Q: What does r²SCAN+U give for NaAlVF$_6$ [P-31c]?
A: The ΔE$_f$ is -3.40 eV atom⁻¹.

Task: estimate the r2SCAN result for Sc$_2$AgSn$_3$ [C2/c].
Answer: avg. Bader vol. (Sc) 12.9 Å³, avg. Bader vol. (Ag) 20.9 Å³ and avg. Bader vol. (Sn) 29.1 Å³

Task: estimate the r2SCAN result for NiIr$_3$ [R-3m].
Answer: G 194 GPa, Young's modulus of elasticity 486 GPa, Poisson ratio (ν) 0.25, mass density 19.6 g/cm³, bulk modulus −V(∂P/∂V) 326 GPa and Ranganathan–Ostoja-Starzewski anisotropy index 0.29

Task: estimate the r2SCAN result for TaW$_7$ [P4/mmm].
Answer: ΔE$_f$ -0.05 eV atom⁻¹